* CeMnNi4 in F-43m, #216, Sm incorporated on the Ce sublattice (SmCe), substituted fraction x = 1/4: TASK (remark: doubtful: the run may have ended in a false, metastable or unconverged electronic or spin state) DOS spin polarization near EF -18.30 %, net spin magnetization integrated over the cell 26.33 Bohr magnetons
* IrZn2Ge(0001) surface in P6_3/mmc, #194, 16.4 Å slab: HISS calculated energy band gap 0.00 eV
* SrCaSi4 in P-3m1, #164, Sc incorporated on the Ca sublattice (ScCa), substituted fraction x = 1/4: r²SCAN-L electronic DOS in a window of about ±0.4 eV centered on the Fermi energy 0.226 states/eV per atom
* Hf3Zr7Ga3Sb3 in P-62m, #189, neutral Ga-on-Hf antisite defect (GaHf), supercell of 32 atoms: SG4 electronic DOS in a window of about ±0.4 eV centered on the Fermi energy 0.666 states/eV per atom
* SrHOI in P6_3mc, #186, S incorporated on the I sublattice (SI), substituted fraction x = 1/8: MACE-MPA-0 (machine-learned potential) ΔE_sub 1.57 eV
* Ga4Ge4TeS3 in Pm, #6: rev-vdW-DF2 E_form -0.38 eV/atom
* TaNb2W8 in C2/m, (001) surface, 20.6 Å film: r²SCAN electronic DOS in a window of about ±0.2 eV centered on the Fermi energy 0.570 states/eV per atom
* DySBr in Pmmn, #59, 2D slab, 1-layer-thick film: r²SCAN+D3(BJ) maximum local spin moment 4.933 Bohr magnetons
* In6AsSb5 in C2, #5, neutral Sb monovacancy (VSb) (site 5 of 5), 36-atom supercell, elemental reference states: r²SCAN+rVV10 (remark: doubtful: it includes the strain energy of another functional's geometry) energy of formation 2.77 eV
* NbCo2 in Fd-3m, #227, Cr incorporated on the Nb sublattice (CrNb), substituted fraction x = 1/8: AM05 (remark: doubtful) net spin magnetization integrated over the cell 6.118 Bohr magnetons
* K2SBr6 in Fm-3m, #225: PBEsol ν_VRH 0.292, longitudinal sound speed in the polycrystalline material 2.662 km s⁻¹, shear sound speed (polycrystalline) 1.443 km s⁻¹, Debye temperature from elastic wave velocities 155.5 K
* Cr4CoIr3C2 in Cm, #8: PBEsol volume per atom 10.8 Å³ per atom